HSE predicts that interstitial hydrogen near the interfaces of SiO2 with the two polar faces of GaN (z = 2.2 Å into the GaN from interface 2, GaN N face (000-1) against SiO2, coordination 1 N (q = +1) and 3 Ga (q = -1)) (remark: one site in one model; one charge is only metastable; this method missed its lab check; includes rebonding) has a vertical trap level above E_V of GaN, charge state 0 → +1 of -0.08 eV, a lattice relaxation energy following the vertical 0 → +1 transition of 4.50 eV and a ΔQ = (Σ m_i ΔR_i²)^½ between charge states +1 and 0 of 8.5 amu^½ Å.